orthorhombic NiPd [Cmcm, No. 63] was studied in r²SCAN, where its volume equals 12.9 Å³/atom. monoclinic Cs2PbPuO6 [C2/m, No. 12] was studied in r²SCAN, where its electron density of states mass equals 7.0 m_e, its effective density of conduction states at 300 K equals 4.7e+20 per cm³, its distance to the next conduction band of its spin equals 0.37 eV, its distance to the conduction bottom of the other spin equals 0.15 eV, its hole mass equals 12 m_e and its hole density of states mass equals 10 m_e. K7BaLu2B15O30 [R32] was studied in r2SCAN shifted to the HSE06 gap, where its onset of direct absorption at 1 per μm equals 6.92 eV, its computed onset above band gap equals 0.76 eV, its onset of direct absorption at 10 per μm equals 7.85 eV, its direct absorption at 589 nm equals 0.00 per μm and its efficiency of an ideal solar cell 0.5 μm thick by direct absorption equals 0.0 %. Within HSE, tetragonal YCuOS [P4/nmm, No. 129] is found to have a computed least direct gap of 2.72 eV and a computed band gap with spin-orbit coupling of 2.71 eV. Within r²SCAN, triclinic BaRe2O8·H2O [P-1, No. 2] is found to have an electrons per atom (filled shells, H 1s) of 0.3 and a band centre from the valence band top (filled shells, H 1s) of -6.14 eV. Within r2SCAN shifted to the HSE06 gap, moganite (SiO2) [C2/c] is found to have an onset of direct absorption at 1 per μm of 9.21 eV, a computed onset above band gap of 1.44 eV, an onset of direct absorption at 10 per μm of 9.56 eV, a direct absorption at 589 nm of 0.00 per μm and an efficiency of an ideal solar cell 0.5 μm thick by direct absorption of 0.0 %. Y8SiSe4S3 [R-3m] was studied in r²SCAN, where its nearest neighbours (Y–S) equals 2.76 Å, its nearest neighbours (Y–Si) equals 2.76 Å and its nearest neighbours (Y–Se) equals 2.92 Å. rhombohedral Y3MgAu4 [R-3m, No. 166] was studied in r²SCAN (remark: metallic, and in good metals electrons carry most of the heat), where its bulk over shear modulus equals 4.06, its longitudinal sound speed equals 3.37 km/s, its transverse sound speed equals 1.45 km/s, its mean sound speed equals 1.64 km/s, its Debye temperature equals 174 K and its minimum lattice thermal conductivity equals 0.45 W/(m K). Within r2SCAN+U, orthorhombic Ba2CrF6 [Cmce, No. 64] is found to have a field gradient Vzz (Ba) of 4.79 ×10²¹ V/m², a field gradient's asymmetry (Ba) of 0.62, a quadrupole coupling size (Ba) of 27.3 MHz, a highest NQR line (Ba) of 14.5 MHz, a field gradient Vzz (Cr) of -2.34 ×10²¹ V/m² and a field gradient's asymmetry (Cr) of 0.38. tetragonal Ta2Ni2Pt [P4/mbm, No. 127] was studied in r²SCAN, where its permittivity at 633 nm (ε1) equals 13 and its permittivity at 633 nm (ε2) equals 19. Within r²SCAN, orthorhombic Cu2P3O9 [Cmcm, No. 63] is found to have a magnetisation of 0.067 T and a spin polarisation at Fermi level of -100 %. Within r2SCAN+U, Cs3CrO4 [C2] is found to have a mean Bader charge (Cs) of 0.85 e, a mean Bader charge (Cr) of 2.06 e and a mean Bader charge (O) of -1.15 e. monoclinic AuTeSe4 [C2/m, No. 12] was studied in r2SCAN+rVV10, where its plasma frequency equals 2.67 eV, its rms Fermi velocity equals 4.19 ×10⁵ m/s, its resistivity times mean free path equals 30.4 ×10⁻¹⁶ Ω m², its lowest plasma frequency equals 2.07 eV, its highest plasma frequency equals 3.07 eV and its resistivity times mean free path along best axis equals 23.3 ×10⁻¹⁶ Ω m². triclinic C10H11Br2CuNO5S [P-1, No. 2] was studied in r2SCAN+rVV10, where its site moments (N) equals 0.06 μB and its site moments (Cu) equals 0.66 μB. Within r2SCAN+rVV10, NaCePo2 [R-3m] is found to have a cohesive energy of 3.90 eV/atom, a density of 6.75 g/cm³ and a formation energy with spin-orbit coupling of -1.208 eV/atom. Within r²SCAN, CrNiIr6 [P4/mmm] is found to have a magnetisation of 0.086 T and a spin polarisation at Fermi level of -28 %. tetragonal CoNiRh2 [P4/mmm, No. 123] was studied in r²SCAN, where its quadrupole coupling size (Ni) equals 1.54 MHz, its highest NQR line (Ni) equals 0.768 MHz, its field gradient Vzz (Rh) equals 0.88 ×10²¹ V/m² and its field gradient's asymmetry (Rh) equals 0.79. Within r2SCAN shifted to the HSE06 gap, monoclinic PdPtF6 [P21/c, No. 14] is found to have a refractive index at long wavelengths of 1.88, an electronic permittivity of 3.53, a refractive index at 589 nm of 1.95, a birefringence at long wavelengths of 0.035, a birefringence at 589 nm of 0.043 and a Abbe number of 15. rhombohedral LaFeNi2 [R-3m, No. 166] was studied in r²SCAN, where its absorption of a small sphere in water (400 to 700 nm) equals 14 μm²/μm³ and its absorption of a small sphere in water (700 to 1350 nm) equals 4.8 μm²/μm³. GdY2Mg3HgAl2 [Amm2] was studied in r²SCAN, where its net magnetic moment equals 0.00 μB/atom. Within r²SCAN, orthorhombic Ni8Sn2Sb [Immm, No. 71] is found to have a unscreened plasma energy of free electrons of 4.29 eV, a least unscreened plasma energy over polarisations of 3.64 eV, a lowest plasmon of 16.50 eV, a plasmonic quality −ε1/ε2 at 633 nm of 0.50, a sunlight absorbed by an opaque piece of 38 % and a daylight through a 10 nm film of 33 %. Within r2SCAN+rVV10, rhombohedral Y8Si3Te4S [R-3m, No. 166] is found to have a width of hyperbolic range of 0.02 eV and a mean interband ε2 from 800 to 2500 nm of 4.3. Within r²SCAN, monoclinic Fe2Rh3Ir5 [C2/m, No. 12] is found to have a states at the Fermi level of 0.82 per eV per atom. monoclinic La6P2N [P21/c, No. 14] was studied in r2SCAN+rVV10, where its electrons per atom (filled shells, N 2p) equals 3.9 and its band centre from the Fermi level (filled shells, N 2p) equals -3.24 eV.